Computed values

PBEsol on HSE06 geometries gives the Vac_Si defect in 4H-SiC [P63mc, No. 186] (4H polytype, charge state -2, S = 1, at the quasi-cubic Si site, approximately Cs symmetry) (remark: not fully relaxed) a total spin population on the C atoms of 1.85 electrons and a total spin population on the Si atoms of 0.15 electrons.